Calculated properties

| Crystal | Space group | Case | Functional | Result |
|---|---|---|---|---|
| Ru4Zn2SnGe | P4/mmm | (112) surface | r2SCAN | r2SCAN energy change on adsorption of H2O without dissociation -0.46 eV |
| RbWO3 | Pm-3m | - | r2SCAN+rVV10 | magnetization M 0.00 Bohr magnetons per atom |
| K2LaSb4O12Cl | R-3 | - | r2SCAN+rVV10 | shear modulus 25 GPa; E-modulus 64 GPa |
| Al4PtRu2 | No. 139 | - | r2SCAN | mean atomic volume 13.7 Å³/atom |
| Ni17Co16Lu15 | No. 216 | - | r2SCAN | shear modulus 40 GPa; E-modulus 109 GPa |
| TaAlO4 | No. 12 | - | r2SCAN | bulk modulus B0 202 GPa |
| MgLi2Si2Te2Se4 | No. 1 | - | HSE06 | computed minimum direct band gap 2.86 eV; bandgap calculated with spin–orbit coupling (SOC) 2.47 eV |
| NH4GeCl3 | Pna21 | carriers: holes | HSE06 with spin-orbit coupling where it matters, at 300 K | hole density-of-states effective mass (HSE06) 0.67 m_e |
| CuLu3GeS7 | No. 173 | - | r2SCAN | mean atomic volume 19.9 Å³/atom |
| Bi2NiTeO14Se2 (0001) | No. 163 | - | r2SCAN+rVV10 | VBM depth below vacuum (semi-local functional) 9.42 eV; semilocal EA 8.50 eV |
| Ir2Ti7C6 | No. 166 | - | r2SCAN | crystal density 7.86 g/cc; cohesive energy of the solid 7.05 eV per atom; density of states at the Fermi energy 0.242 per eV per atom |
| SrIr4Sn6 | I-42m | - | r2SCAN | mean atomic volume 21.8 Å³/atom |
| CuSr3Li2As3 | No. 63 | - | r2SCAN+rVV10 | mean atomic volume 22.9 Å³/atom |
| Pt2Y4N | No. 227 | - | PBEsol | bulk modulus B0 113 GPa |
| AlPd7 (111) | No. 225 | - | r2SCAN | surface formation energy 1.49 J m-2 |
| CuFe2 | No. 12 | - | r2SCAN | computed band gap Eg 0.00 eV |